PdNbTiHf (space group P4mm), (110) surface plane, 11.5 Å film | DFT-HSE06 | D(E) averaged from about 0.2 eV below to about 0.2 eV above EF 0.811 states/eV per atom
NbTiSb (space group P4/nmm), (001) surface plane, 17.6 Å film | optB86b-vdW | D(E) averaged from about 0.2 eV below to about 0.2 eV above EF 0.879 states/eV per atom
IrNbB₃ (space group Cmcm), (001) surface plane, 6.3 Å film | DFT-r2SCAN | D(E) averaged from about 0.2 eV below to about 0.2 eV above EF 0.393 states/eV per atom
NiRh₂Mg (space group I4̄m2), (100) surface plane, 7.5 Å film | DFT (LDA) | D(E) averaged from about 0.2 eV below to about 0.2 eV above EF 1.298 states/eV per atom
AlAg (space group Fd3̄m) | DFT-r2SCAN | D(E) averaged from about 0.2 eV below to about 0.2 eV above EF 0.278 states/eV per atom
NiTiMg (space group P4/nmm) | TM | D(E) averaged from about 0.2 eV below to about 0.2 eV above EF 0.871 states/eV per atom
ThC, thin (001)-oriented layer, about 8 Å thick | HSE12s+SOC | D(E) averaged from about 0.2 eV below to about 0.2 eV above EF 0.211 states/eV per atom
Cu₂Pt (space group P3̄m1), (101̄0) surface plane, 4.6 Å film | DFT-HSE06 | D(E) averaged from about 0.2 eV below to about 0.2 eV above EF 0.408 states/eV per atom
WGe₂ (space group I4/mmm), (101) surface plane, 12.3 Å film | DFT-HSE06 | D(E) averaged from about 0.2 eV below to about 0.2 eV above EF 0.323 states/eV per atom
Al₃ZnRu₂ (space group P4/mmm) | DFT-HSE06 | D(E) averaged from about 0.2 eV below to about 0.2 eV above EF 0.196 states/eV per atom
AuRh₄Ti₃ (space group R3̄m), (101̄0) surface plane, 3.8 Å film | DFT-HSE06 | D(E) averaged from about 0.2 eV below to about 0.2 eV above EF 0.502 states/eV per atom
VTa₄Ge₃ (space group I4/mcm), (101) surface plane, 11.1 Å film | r²SCAN+SOC | D(E) averaged from about 0.2 eV below to about 0.2 eV above EF 0.479 states/eV per atom
SnNiPd, thin (010)-oriented layer, about 9 Å thick (on the ordered crystal's own axes), with Au for the outermost Pd | GAM | D(E) averaged from about 0.2 eV below to about 0.2 eV above EF 0.464 states/eV per atom
Y5RuCu4 (space group P4/mmm) | DFT-PBEsol | D(E) averaged from about 0.2 eV below to about 0.2 eV above EF 0.633 states/eV per atom | polycrystalline shear modulus in the Voigt-Reuss-Hill approximation 40.56 GPa | isotropic Young's modulus in the Voigt–Reuss–Hill (VRH) scheme 105.0 GPa | elastic stiffness constant C11 146.4 GPa | elastic stiffness constant C12 54.70 GPa | elastic stiffness constant C13 56.78 GPa
Zn₃Cu₂Au₄ (space group C2/m), (001) surface plane, 17.7 Å film | BEEF-vdW | D(E) averaged from about 0.2 eV below to about 0.2 eV above EF 0.287 states/eV per atom
CuHf₃C (space group Cmcm), (110) surface plane, 9.5 Å film | DFT-HSE06 | D(E) averaged from about 0.2 eV below to about 0.2 eV above EF 0.508 states/eV per atom